First-principles data

formula & symmetry & system & functional & remark & result \\
\hline
cubic CaMgAgY & No. 216 & +2.4% uniaxial strain along [110] & r²SCAN & - & min. optical phonon freq. at Γ (imag. as negative) 60.95 cm-1 \\
tetragonal NbCoGa$_{2}$ & No. 123 & on the lattice of VCoGa2 & r²SCAN & - & min. optical phonon freq. at Γ (imag. as negative) 147.3 cm-1 \\
V$_{2}$AlC MAX phase & No. 194 & -3% uniaxial strain along [11-20] & optB88-vdW & - & min. optical phonon freq. at Γ (imag. as negative) 106.1 cm-1 \\
trigonal ordered Ga$_{0.5}$Al$_{2.5}$N$_{2}$P & No. 156 & at 1.5 GPa & r²SCAN & - & min. optical phonon freq. at Γ (imag. as negative) 67.89 cm-1 \\
Pt2SeS & Fmmm & -0.75% uniaxial strain along [100] & GGA-PBEsol & - & min. optical phonon freq. at Γ (imag. as negative) 66.12 cm-1 \\
tetragonal BaMgAg$_{2}$Al & No. 119 & - & PET-MAD-S 1.6 (machine-learned potential) & - & min. optical phonon freq. at Γ (imag. as negative) 79.63 cm-1 \\
BeCu2I4 & I-42m & - & r²SCAN & - & min. optical phonon freq. at Γ (imag. as negative) 51.97 cm-1; one-third of the trace of the high-frequency dielectric tensor 4.806; orientationally averaged refractive index in the long-wavelength limit 2.192; double refraction (n$_{e}$ − n$_{o}$) -0.004 \\
tetragonal PdFeOTe & No. 129 & -0.5% uniaxial strain along [110] & MACE-MPA-0 (machine-learned potential) & doubtful: this method may have relaxed the cell to another structure than the given one & min. optical phonon freq. at Γ (imag. as negative) 37.10 cm-1 \\
rhombohedral ordered ZnS$_{0.2}$Te$_{0.8}$ & No. 160 & +2.25% shear strain between [11-20] and [0001] & HSE & - & min. optical phonon freq. at Γ (imag. as negative) 31.45 cm-1 \\
CsAuZnSe2 & Cmme & +3.38% shear strain between [001] and [100] & GGA-PBEsol & - & min. optical phonon freq. at Γ (imag. as negative) 38.32 cm-1; one-third of the trace of the high-frequency dielectric tensor 6.293; orientationally averaged refractive index in the long-wavelength limit 2.509 \\
cubic Ni$_{2}$AuGa & No. 225 & - & MACE-MPA-0 (machine-learned potential) & - & min. optical phonon freq. at Γ (imag. as negative) 136.8 cm-1 \\
triclinic SOF$_{2}$ & No. 1 & - & PET-OMat-S+D3(BJ) (machine-learned potential) & - & min. optical phonon freq. at Γ (imag. as negative) 56.08 cm-1 \\